Calculated properties

Crystal; Space group; System; Method; Density of electronic states g(E) within roughly 0.4 eV on either side of the Fermi level [states/eV per atom]
palladium platinum germanide (PdPtGe); P1, #1; neutral Pt on the Pd site (site 1 of 3), supercell size: 27 atoms; GGA-PBEsol; 0.226